Computed values

Crystal & Symmetry & Case & Method & Remark & Mean atomic volume [Å^3/atom] \\
\hline
BiFeO$_6$PbSr & F-43m & - & DFT-PBEsol & not the ground state & 13.4 \\
Y2Cl3I3 & P-6 & - & DFT-PBEsol & - & 29.7 \\
Fe$_7$Pd & Im-3m & - & SevenNet-0 (machine-learned potential) & - & 12.1 \\
ordered HgSe$_{0.75}$Te$_{0.25}$ & Cm & - & HISS & - & 30.2 \\
SrCu2O3 & Cmmm & at 10 GPa & vdW-DF-C09 & - & 11.9 \\
ordered Ti$_{0.5}$Hf$_{0.5}$SSe & P-3m1 & at 6 GPa & r2SCAN+D3(BJ) & - & 19.7 \\
Bi$_2$MgSn$_2$ & Cmc2$_1$ & - & MACE-MPA-0 (machine-learned potential) & - & 29.1 \\
NaPbSb & F-43m & - & r2SCAN+D3(BJ) & - & 33.9 \\
Li4TiSnO6 & C2/m & - & DFT-r2SCAN & - & 9.8 \\
B$_2$Hf$_4$InP & P-6m2 & - & DFT-HSE06 & - & 17.7 \\
CaGa3 & Pm-3m & - & DFT-PBEsol & - & 19.3 \\
O$_4$SbSc & Cmmm & - & PET-OMAD-S (machine-learned potential) & - & 11.9 \\
Ti3Fe2Zn & P4/mmm & - & AM05 & - & 13.2 \\
ordered GeS$_{0.5}$Te$_{0.5}$ & Cm & under biaxial strain of +1% in the (001) plane & WC & - & 23.0 \\
F$_6$InMoZn & P312 & - & PET-OMat-S (machine-learned potential) & - & 18.0 \\
Cd2B & P-3m1 & - & OFR2 & - & 16.1 \\